TaAl3 [I4/mmm], D022 structure, under a constant hydrostatic tension of 2 GPa, in tension along [100], other stresses relaxed, stress and strain counted from the hydrostatic state
functional: r²SCAN
distance between the Ta-Al neighbours that the load stretches most (at 0% tensile strain): 2.875 Å
distance between the Ta-Al neighbours that the load stretches most (at 1% tensile strain): 2.886 Å
distance between the Ta-Al neighbours that the load stretches most (at 2.5% tensile strain): 2.905 Å
distance between the Ta-Al neighbours that the load stretches most (at 5% tensile strain): 2.938 Å
distance between the Ta-Al neighbours that the load stretches most (at 7.5% tensile strain): 2.973 Å
distance between the Ta-Al neighbours that the load stretches most (at 10% tensile strain): 3.010 Å